crystal & symmetry & functional & result \\
\hline
quadruple perovskite YbCu$_3$Mn$_4$O$_{12}$ & - & r2SCAN+U & mean Bader basin volume V$_{Bader}$ of Yb 11.6 Å3; mean Bader basin volume V$_{Bader}$ of Cu 9.3 Å3; mean Bader basin volume V$_{Bader}$ of Mn 6.7 Å3; mean Bader basin volume V$_{Bader}$ of O 10.3 Å3 \\
triclinic osmium heptafluoride & P-1 & r2SCAN+rVV10 & mean Bader basin volume V$_{Bader}$ of Os 8.3 Å3; mean Bader basin volume V$_{Bader}$ of F 13.4 Å3 \\
Y2Al2Sn & P4/mbm & r²SCAN & mean Bader basin volume V$_{Bader}$ of Y 17.8 Å3; mean Bader basin volume V$_{Bader}$ of Al 23.8 Å3; mean Bader basin volume V$_{Bader}$ of Sn 35.3 Å3 \\
TbGa3(BO3)4 & R32 & r²SCAN & mean Bader basin volume V$_{Bader}$ of Tb 14.0 Å3; mean Bader basin volume V$_{Bader}$ of Ga 6.9 Å3; mean Bader basin volume V$_{Bader}$ of B 1.4 Å3; mean Bader basin volume V$_{Bader}$ of O 12.6 Å3 \\
tetragonal RhCu$_3$Al$_4$ & P4/mmm & r²SCAN & mean Bader basin volume V$_{Bader}$ of Rh 22.6 Å3; mean Bader basin volume V$_{Bader}$ of Cu 17.8 Å3; mean Bader basin volume V$_{Bader}$ of Al 7.0 Å3 \\
trigonal Mn$_3$CrTe$_4$ & P-3m1 & r²SCAN & mean Bader basin volume V$_{Bader}$ of Mn 13.6 Å3; mean Bader basin volume V$_{Bader}$ of Cr 13.3 Å3; mean Bader basin volume V$_{Bader}$ of Te 34.5 Å3 \\
MgPt4Cu3 & Pmma & r²SCAN & mean Bader basin volume V$_{Bader}$ of Mg 4.8 Å3; mean Bader basin volume V$_{Bader}$ of Pt 18.7 Å3; mean Bader basin volume V$_{Bader}$ of Cu 10.5 Å3 \\
monoclinic AgRhF$_4$ & C2/c & r²SCAN & mean Bader basin volume V$_{Bader}$ of Ag 20.1 Å3; mean Bader basin volume V$_{Bader}$ of Rh 12.2 Å3; mean Bader basin volume V$_{Bader}$ of F 13.0 Å3 \\
RbK3Cu2As2 & Pm & r2SCAN+rVV10 & mean Bader basin volume V$_{Bader}$ of Rb 28.2 Å3; mean Bader basin volume V$_{Bader}$ of K 22.7 Å3; mean Bader basin volume V$_{Bader}$ of Cu 24.1 Å3; mean Bader basin volume V$_{Bader}$ of As 39.3 Å3 \\
monoclinic ordered Ba$_{1.5}$Ca$_{0.5}$Pt & C2/m & r2SCAN+rVV10 & mean Bader basin volume V$_{Bader}$ of Ba 41.1 Å3; mean Bader basin volume V$_{Bader}$ of Ca 31.7 Å3; mean Bader basin volume V$_{Bader}$ of Pt 45.2 Å3 \\
La2InGa3 & Fmmm & r²SCAN & mean Bader basin volume V$_{Bader}$ of La 24.9 Å3; mean Bader basin volume V$_{Bader}$ of In 28.9 Å3; mean Bader basin volume V$_{Bader}$ of Ga 24.6 Å3 \\
Pr2Rh3Si & R-3m & r²SCAN & mean Bader basin volume V$_{Bader}$ of Pr 18.5 Å3; mean Bader basin volume V$_{Bader}$ of Rh 19.3 Å3; mean Bader basin volume V$_{Bader}$ of Si 15.3 Å3 \\
MgCr2S4 & Fd-3m & r²SCAN & mean Bader basin volume V$_{Bader}$ of Mg 6.4 Å3; mean Bader basin volume V$_{Bader}$ of Cr 9.8 Å3; mean Bader basin volume V$_{Bader}$ of S 26.5 Å3 \\
tetragonal ZrRhAu$_2$ & I4/mmm & r²SCAN & mean Bader basin volume V$_{Bader}$ of Zr 12.6 Å3; mean Bader basin volume V$_{Bader}$ of Rh 17.7 Å3; mean Bader basin volume V$_{Bader}$ of Au 18.8 Å3 \\
orthorhombic Y$_5$In$_6$ & Immm & r²SCAN & mean Bader basin volume V$_{Bader}$ of Y 18.5 Å3; mean Bader basin volume V$_{Bader}$ of In 35.0 Å3 \\
tetragonal La$_2$Pd$_4$InAs$_3$ & P-4m2 & r²SCAN & mean Bader basin volume V$_{Bader}$ of La 21.9 Å3; mean Bader basin volume V$_{Bader}$ of Pd 19.6 Å3; mean Bader basin volume V$_{Bader}$ of In 19.3 Å3; mean Bader basin volume V$_{Bader}$ of As 20.4 Å3 \\
orthorhombic C$_{12}$H$_{12}$NaO$_{12}$Tb & C222$_1$ & r2SCAN+rVV10 & mean Bader basin volume V$_{Bader}$ of Na 8.7 Å3; mean Bader basin volume V$_{Bader}$ of Tb 13.2 Å3; mean Bader basin volume V$_{Bader}$ of H 4.0 Å3; mean Bader basin volume V$_{Bader}$ of C 8.4 Å3; mean Bader basin volume V$_{Bader}$ of O 16.5 Å3 \\
NaCl-type cesium iodide & - & r2SCAN+rVV10 & mean Bader basin volume V$_{Bader}$ of Cs 42.5 Å3; mean Bader basin volume V$_{Bader}$ of I 64.2 Å3 \\
monoclinic CsNbS$_6$ & Cc & r2SCAN+rVV10 & mean Bader basin volume V$_{Bader}$ of Cs 38.2 Å3; mean Bader basin volume V$_{Bader}$ of Nb 11.5 Å3; mean Bader basin volume V$_{Bader}$ of S 26.5 Å3 \\
LaHfPd6 & P4/mmm & r²SCAN & mean Bader basin volume V$_{Bader}$ of La 17.9 Å3; mean Bader basin volume V$_{Bader}$ of Hf 12.6 Å3; mean Bader basin volume V$_{Bader}$ of Pd 17.7 Å3 \\
Sr2Pd4ZnGa3 & P-4m2 & r²SCAN & mean Bader basin volume V$_{Bader}$ of Sr 18.5 Å3; mean Bader basin volume V$_{Bader}$ of Pd 23.4 Å3; mean Bader basin volume V$_{Bader}$ of Zn 16.2 Å3; mean Bader basin volume V$_{Bader}$ of Ga 17.3 Å3 \\
tetragonal SrGa$_2$Si$_2$ & I4/mmm & r²SCAN & mean Bader basin volume V$_{Bader}$ of Sr 18.7 Å3; mean Bader basin volume V$_{Bader}$ of Ga 19.6 Å3; mean Bader basin volume V$_{Bader}$ of Si 22.0 Å3 \\
tetragonal SrCaGa$_2$N$_2$ & P4mm & r²SCAN & mean Bader basin volume V$_{Bader}$ of Sr 16.6 Å3; mean Bader basin volume V$_{Bader}$ of Ca 13.1 Å3; mean Bader basin volume V$_{Bader}$ of Ga 19.1 Å3; mean Bader basin volume V$_{Bader}$ of N 18.0 Å3 \\
monoclinic Mg$_3$Rh$_2$Ga$_4$ & C2/m & r²SCAN & mean Bader basin volume V$_{Bader}$ of Mg 6.3 Å3; mean Bader basin volume V$_{Bader}$ of Rh 25.4 Å3; mean Bader basin volume V$_{Bader}$ of Ga 19.4 Å3 \\
YTi3Bi4 & Fmmm & r²SCAN & mean Bader basin volume V$_{Bader}$ of Y 17.8 Å3; mean Bader basin volume V$_{Bader}$ of Ti 13.4 Å3; mean Bader basin volume V$_{Bader}$ of Bi 32.7 Å3 \\
NiPdCu4 & P4/mmm & r²SCAN & mean Bader basin volume V$_{Bader}$ of Ni 11.2 Å3; mean Bader basin volume V$_{Bader}$ of Pd 15.5 Å3; mean Bader basin volume V$_{Bader}$ of Cu 11.1 Å3 \\
triclinic C$_{15}$H$_{12}$N$_2$O$_2$ & P-1 & r2SCAN+rVV10 & mean Bader basin volume V$_{Bader}$ of C 9.7 Å3; mean Bader basin volume V$_{Bader}$ of H 6.4 Å3; mean Bader basin volume V$_{Bader}$ of O 18.2 Å3; mean Bader basin volume V$_{Bader}$ of N 13.7 Å3 \\
orthorhombic Cs$_2$Li$_2$VTe$_4$ & C222 & r2SCAN+rVV10 & mean Bader basin volume V$_{Bader}$ of Cs 39.9 Å3; mean Bader basin volume V$_{Bader}$ of Li 4.0 Å3; mean Bader basin volume V$_{Bader}$ of V 13.2 Å3; mean Bader basin volume V$_{Bader}$ of Te 54.3 Å3 \\
tetragonal V$_4$CrRu$_5$ & P4/mmm & r²SCAN & mean Bader basin volume V$_{Bader}$ of V 9.1 Å3; mean Bader basin volume V$_{Bader}$ of Cr 11.4 Å3; mean Bader basin volume V$_{Bader}$ of Ru 17.6 Å3 \\
GdCrON & Pca21 & r²SCAN & mean Bader basin volume V$_{Bader}$ of Gd 15.4 Å3; mean Bader basin volume V$_{Bader}$ of Cr 12.1 Å3; mean Bader basin volume V$_{Bader}$ of O 13.5 Å3; mean Bader basin volume V$_{Bader}$ of N 12.7 Å3 \\
orthorhombic Ba$_4$Mn$_2$PtO$_{10}$ & Cmce & r2SCAN+U & mean Bader basin volume V$_{Bader}$ of Ba 22.7 Å3; mean Bader basin volume V$_{Bader}$ of Mn 6.8 Å3; mean Bader basin volume V$_{Bader}$ of Pt 12.1 Å3; mean Bader basin volume V$_{Bader}$ of O 12.9 Å3 \\
monoclinic Cu(IO$_3$)$_2$·2H$_2$O & P2$_1$/c & r2SCAN+rVV10 & mean Bader basin volume V$_{Bader}$ of Cu 9.4 Å3; mean Bader basin volume V$_{Bader}$ of H 1.4 Å3; mean Bader basin volume V$_{Bader}$ of I 16.5 Å3; mean Bader basin volume V$_{Bader}$ of O 15.1 Å3 \\